Simulation summary

According to PBEsol, triclinic ZnInAlSe$_3$S (P1, triclinic) has a static relative permittivity of 10. At the HSE06 level, rhombohedral AgAl$_4$ (R$\bar{3}$m, rhombohedral) (on the lattice of CoAl4) (remark: without LO-TO splitting) shows a top zone-centre optical mode of 429 1/cm. At the r2SCAN level, AlGaV2O8 (Cm) (remark: without LO-TO splitting) shows a top zone-centre optical mode of 975 1/cm. According to TASK, monoclinic Cs$_4$Pt$_2$S$_2$TeSe (Cm, monoclinic) (at 4 GPa) has a calculated bandgap of 1.6 eV. At the PET-OMAD-S (machine-learned potential) level, cubic GeSi$_5$N$_8$ (F$\bar{4}$3m, cubic) (at 6 GPa) shows a mean κ$_{lat}$ (T = 300 K) of 93.45 W/mK and a direction-averaged lattice contribution to the thermal conductivity at 300 K with every element isotopically pure of 101.5 W/mK. At the r2SCAN level, tetragonal Zr$_4$CN$_2$ (I$\bar{4}$m2, tetragonal) (on the lattice of Nb4CN2) shows a calculated bandgap of 0.0 eV. At the HSE06 level, orthorhombic HfZrAs$_2$S$_2$ (Imm2, orthorhombic) shows a calculated bandgap of 0.0 eV. According to rev-vdW-DF2, orthorhombic Ba$_2$Br$_5$ (Ibam, orthorhombic) (-0.75% biaxial strain in the (001) plane) has a volume per atom of 33 Å3/atom. According to PBEsol, PbN3Cl (P21/m) (+2.4% uniaxial strain along [001], other dimensions held) has a lowest optical phonon frequency at Γ (imaginary shown as negative) of 27.95 1/cm, an average high-frequency dielectric constant of 5.389 and a n$_∞$ (orientational average) of 2.321. According to HSE06, L12 Ni$_3$Fe (Pm$\bar{3}$m, cubic) has a net spin moment of 1.5 μB/atom. As measured, Ni3Fe (Pm-3m) has a saturation moment per atom of 1.2 μB (Cu3Au type, 0 K, ordered state). According to PBEsol, tetragonal Sc$_2$ZrAlN (P4/mmm, tetragonal) has a bulk modulus B$_0$ of 130 GPa. According to HSE06, Cd5S4Se (Cm) has a unit cell dimension a of 13.92 Å, a b-axis length of 4.198 Å, a cell length c of 10.28 Å, a crystallographic density D$_x$ of 4.885 g cm⁻³, an average nearest-neighbor distance ⟨d$_{NN}$⟩ of 2.558 Å and a β (conventional cell) of 119.5 deg.